LDA gives the neutral point defect V_Si (site 3 of 14) in GeSi14C in #156 (48-atom simulation cell) a N(E) within ~0.4 eV of EF of 0.140 states/eV per atom.
PBEsol gives WVN2 in #194 a N(E) within ~0.4 eV of EF of 0.297 states/eV per atom.